Cu5(SeO3)4Cl2 (space group P21/c) by DFT (r2SCAN) => electron DOS effective mass 13 m₀, conduction band effective density of states Nc at 300 K 1.2e+21 cm⁻³, energy separation to the next conduction band of the same spin 0.00 eV, hole mass 30 m₀, density of states effective mass of holes 13 m₀, effective density of states at the valence band edge at 300 K 1.2e+21 cm⁻³
intermetallic Ca3PtSn5 (space group P-62m) by DFT (r2SCAN) => average Bader charge of Ca 1.38 e, average Bader charge of Pt -1.38 e, average Bader charge of Sn -0.55 e
Fr3(B12H12)I (space group R-3m) by r2SCAN shifted to the HSE06 gap => zero-frequency electronic refractive index 1.78, electronic part of the relative permittivity (εel) 3.17, optical constant n at 589 nm 1.81, double refraction at long wavelengths 0.005, birefringence at a wavelength of 589 nm 0.006, Abbe's number 38
Pa2Se5 (protactinium selenide) (space group C2/c) by r2SCAN+rVV10 => minimum protactinium–selenium bond distance d_min 2.74 angstrom
FeRh2O6 (iron rhodium oxide) (space group P-31m) by r2SCAN+U => volume-normalised absorption cross-section of a small spherical particle in water over 400–700 nm 14 μm²/μm³, volume-normalised absorption cross-section of a small spherical particle in water over 700–1350 nm 11 μm²/μm³
BaLa2PtO5 (barium lanthanum platinum oxide) (space group P4/mbm) by DFT (r2SCAN) => electron effective mass in the ab plane 0.66 m₀, electron effective mass me* along the c direction 1.3 m₀
CaCuZnSi2 (calcium copper zinc silicide) (space group I-4m2) by DFT (r2SCAN) => average Bader charge of Ca 1.39 e, average Bader charge of Cu -0.23 e, average Bader charge of Zn 0.07 e, average Bader charge of Si -0.61 e
antifluorite dicalcium silicide by DFT (r2SCAN) => E_hull 0.0 meV per atom, atomisation energy per atom 3.49 eV atom⁻¹, theoretical density 1.96 g/cm3; vs expt.: Ca2Si (Pnma): density 2.12 g/cm³ (X-ray)
half-Heusler HfPdSn by hybrid DFT (HSE06) => calculated minimum direct energy gap 1.76 eV, calculated Eg^SOC 0.58 eV, calculated Eg^dir (with SOC) 1.56 eV
intermetallic Co2NiPtAl4 (space group R-3m) by DFT (r2SCAN) => net spin moment 0.30 Bohr magnetons per atom
intermetallic NaHgIn (space group P-6m2) by DFT (r2SCAN) => ΔHf -0.26 eV atom⁻¹
intermetallic Sc3Sn (space group Pmmn) by DFT (r2SCAN) => V/N 22.8 Å³ per atom